Computed values

* Tb<sub>5</sub>Te<sub>4</sub>Tl (space group #87), Zn<sub>i</sub>: r²SCAN+rVV10 (remark: 4f moments left out) single-atom zinc binding energy in the host -2.11 eV, voltage for inserting one zinc atom -1.05 V, volume change on inserting one Zn atom 18.7 Å3, change in total cell magnetisation on addition of one zinc atom 0.00 μB